cubic In5CuS8(100) in F-43m, #216, outermost layer a half-occupied layer of Cu, subsurface 2 S, from the bulk band edges
functional: r²SCAN
valence band maximum below the vacuum level: 5.55 eV

Mg3WO6 in R-3, (01-12) surface, ending in MgO2 over Mg, from the bulk band edges
functional: HSE
valence band maximum below the vacuum level: 7.05 eV

orthorhombic Rb5GeP3(101) in Pnma, #62, outermost layer RbP, subsurface 2 Rb, from the bulk band edges
functional: r²SCAN+rVV10
valence band maximum below the vacuum level: 2.64 eV

tetragonal Zr8Y2O19(001) in P-4m2, #115, outermost layer O, subsurface Zr, O, O and Zr, from the bulk band edges
functional: r²SCAN
valence band maximum below the vacuum level: 7.59 eV

monoclinic Ca2SrBa3Te6(512) in C2/m, #12, outermost layer BaCaTe2 (out of Ca2SrBa3Te6), subsurface Ca2SrBa3Te6, from the bulk band edges
functional: r²SCAN+rVV10
valence band maximum below the vacuum level: 4.55 eV

GaAl2P3 in Cc, (33-1) surface, ending in GaAl2P3 over GaAl2P3, from the bulk band edges
functional: r²SCAN
valence band maximum below the vacuum level: 5.82 eV

triclinic W2CuLaO8(010) in P-1, #2, outermost layer O, subsurface O, from the bulk band edges
functional: r²SCAN
valence band maximum below the vacuum level: 5.49 eV

monoclinic AlCs3O3(010) in P21/c, #14, outermost layer Cs, subsurface Cs and O, from the bulk band edges
functional: r²SCAN
valence band maximum below the vacuum level: 2.36 eV